Calculated properties

formula & system & theory & remark & out-of-plane IR intensity per cell [km/mol] \\
\hline
β-Si3N4(0001) with 6.0 NH2 and 6.0 NH per nm² & band of the Hf-N stretch of NH bonded to Hf and N (mixed with the rock of NH2 bonded to Hf and Si; one mode per cell) at the reacting site after the step N-HfCl3* + N2H4 → N-HfCl2(NHNH2)* + HCl (earlier: HfCl4 binds at N-H and loses Cl as HCl), 1.5 nm² cell & PBEsol & not checked against measurements; the product may have lower forms; less sure, as it couples to atoms that were held & 13 \\